First-principles data

With LDA, we obtain for rhombohedral Ga3O6Sc [No. 146] (remark: doubtful: it includes the strain energy of another functional's geometry) a formation energy referenced to the R-3 phases of Sc2O3 and Ga2O3 of 32.24 meV per atom.